When AlSrNaH2F4 (P3, trigonal) is calculated with HSE06, the calculated band-gap energy is 4.90 eV. We ran revTPSS on Rh2NbAl (I4/mmm) and found that its volume per atom is 14.6 Å³/atom. We ran r²SCAN on V_Zn^0 in Zn6Ba5TlLi5K6GeF36 (Cm, monoclinic) (Zn-rich) and found that its E_form is 0.27 eV. When the (001) surface of BaSr3Ge2 (P21/m) is calculated with r²SCAN, the surface energy per unit area is 0.54 J/m². When Al4Ru4ZrSc (Cmmm, orthorhombic) is calculated with r²SCAN, the modulus of rigidity (G) is 98 GPa and the modulus of elasticity in tension is 248 GPa. When MgSi4O9 (P-1, triclinic) is calculated with derived from a search for surface states (r2SCAN), the surface-to-bulk band gap ratio (semilocal DFT) is 88 %. When orthorhombic antiperovskite Ba3SiO is calculated with r2SCAN+rVV10, the ΔEf is -1.45 eV/atom. We ran r2SCAN+rVV10 on In2BiO3F3 (P2/c, monoclinic) and found that its magnetization M is 0.00 μB per atom. We ran r2SCAN+rVV10 on SnMg4As4 (Cmcm, orthorhombic) and found that its calculated direct band gap is 0.86 eV. We ran DD-RSH-CAM with spin-orbit coupling on Cu2CaSe2 (P-3m1, trigonal) and found that its calculated smallest vertical gap relative to the band gap Eg, both from DD-RSH-CAM is 0.00 eV. When Ta3Pt3WSe6S8 (P-3) is calculated with r²SCAN, the ΔEf is -0.83 eV/atom. When Pd2Ta3Hg6S6 (0001) (P321, trigonal) is calculated with r²SCAN, the surface energy per unit area is 0.18 J/m². When Sn5Al3Ir8Ta8Li3 (Cm, monoclinic) is calculated with r²SCAN, the modulus of rigidity (G) is 92 GPa and the modulus of elasticity in tension is 238 GPa. We ran r²SCAN on NbPS (Immm, orthorhombic) and found that its bulk modulus B is 150 GPa. When Be13C5N2 (Pnma, orthorhombic) is calculated with r²SCAN, the D_calc is 2.50 g/cm3, the signed distance to the hull of all other phases (positive above) is 33 meV atom⁻¹ and the energy of cohesion is 5.32 eV/atom. When Ti3GeO8 (P-4m2, tetragonal) is calculated with an optimally tuned hybrid (PBE-based, with a spin-orbit correction), the calculated optimally tuned hybrid-functional separation between the lowest direct gap and the fundamental gap is 0.35 eV.